Calculated properties

At the ωB97M-V/SMD//B3LYP-D4 level, transition state 1 of aqueous acid hydrolysis by H₃O⁺ cleaving the Al-P bond of Al(OH)₂(H₂O)-PH₂, modelling AlP (3 further explicit waters, etchant at 1 mol/L, hydrolysis; at this point: 2 H transfers) shows a Wiberg bond order (WBO) of the aluminum–phosphorus bond to the leaving group of 0.68, an intrinsic atomic orbital (IAO) charge on the Al center of 1.43 e and a q_IAO(leaving P) of -0.12 e.